According to SCAN+rVV10, BaAu2AgGa in I-4m2 has a density of states within about 0.2 eV of the Fermi level of 0.387 states/eV per atom.
At the GGA-PBEsol level, a (100) surface slab of intermetallic TiPd<sub>2</sub>Sn (thickness ≈ 8 Å, indexed as {110} in the underlying tetragonal cell, Rh substituted for the outermost Pd) shows a density of states within about 0.2 eV of the Fermi level of 0.880 states/eV per atom, a spin polarisation near the Fermi level of 25.60 % and a largest spin moment on one atom of 0.685 μB.
At the HSE level, TiCuGeSi(100) in P4/nmm (film thickness 10.8 Å) shows a density of states within about 0.2 eV of the Fermi level of 0.459 states/eV per atom.
At the HISS level, the (100) surface of lanthanum scandium rhodium silicide (LaScRhSi<sub>2</sub>) in I-4m2 (film thickness 8.3 Å) shows a density of states within about 0.2 eV of the Fermi level of 0.420 states/eV per atom.
At the LDA level, intermetallic ScPd<sub>5</sub>Zn<sub>4</sub> in P4/mmm shows a density of states within about 0.2 eV of the Fermi level of 0.331 states/eV per atom.
According to r²SCAN, intermetallic Co<sub>5</sub>Cu<sub>2</sub> in R-3m has a density of states within about 0.2 eV of the Fermi level of 0.634 states/eV per atom, a spin polarisation near the Fermi level of -58.33 % and a largest spin moment on one atom of 1.889 μB.
At the LDA (VWN) level, a (100) surface slab of intermetallic Mg<sub>2</sub>Ag<sub>2</sub>In (thickness: approx. 8 Å, indexing: ordered cell, substitution: Hg for outermost Ag) (remark: doubtful) shows a density of states within about 0.2 eV of the Fermi level of 0.398 states/eV per atom.
According to HSE, a (001) surface slab of intermetallic Hf<sub>2</sub>Pd<sub>2</sub>Au (thickness: approx. 10 Å, indexing: ordered cell, substitution: Cu for outermost Au) has a density of states within about 0.2 eV of the Fermi level of 0.557 states/eV per atom.
At the GGA-PBEsol level, indium gallium telluride (In<sub>2</sub>GaTe<sub>3</sub>) in I4/mmm shows a density of states within about 0.2 eV of the Fermi level of 0.439 states/eV per atom, a shear modulus (Hill average) of 20.39 GPa, a Young's modulus (Hill average) of 54.00 GPa, an elastic constant C11 of 75.05 GPa, an elastic constant C12 of 46.90 GPa and an elastic constant C13 of 28.27 GPa.
At the SOGGA level, the (001) surface of ScW in P4/nmm (22.5 Å film) shows a density of states within about 0.2 eV of the Fermi level of 0.821 states/eV per atom.
At the GGA-PBEsol level, intermetallic Mg<sub>3</sub>RhGa<sub>2</sub>(001) in Immm (film thickness 7.7 Å) shows a density of states within about 0.2 eV of the Fermi level of 0.478 states/eV per atom.
At the optB86b-vdW level, the (001) surface of barium silver oxide (Ba<sub>2</sub>AgO<sub>4</sub>) in I4/mmm (film thickness 12.9 Å) shows a density of states within about 0.2 eV of the Fermi level of 0.332 states/eV per atom.